Calculated properties

Within scalar-relativistic CCSD(T), a two-atom system of uncharged S and Rh in free space (lowest electronic state found, spin-unrestricted) (remark: unlike r2SCAN's) is found to have a number of excess majority-spin electrons at a distance of 0.9 Å of 1, a number of excess majority-spin electrons at a distance of 1.4 Å of 1 and a number of excess majority-spin electrons at a distance of 1.5 Å of 1.

Within scalar-relativistic ωB97M-V, a two-atom system of uncharged N and Te in free space (lowest electronic state found, spin-unrestricted) (remark: unlike r2SCAN's) is found to have a number of excess majority-spin electrons at a distance of 1 Å of 1.